Simulation summary

crystal; symmetry; method; average distance between Al and its 15 nearest neighbours [Å]
Ta2Al3Sn; Fmmm, orthorhombic; r²SCAN; 3.495